First-principles data

compound	symmetry	system	method	electron affinity [eV]
Al2BaS4	No. 97	(100) surface, 11.5 Å thick film	DFT-r2SCAN	2.54
CsAsH2	Cm	(010) surface, 5.9 Å film	DFT-HSE06	1.35